Calculated properties

Formula	Symmetry	System	Method	Mean atomic volume [Å^3/atom]
tetragonal ordered In0.5Ga0.25Al0.25N	I-4, no. 82	+1.5% biaxial strain parallel to (001)	PBE+D3	13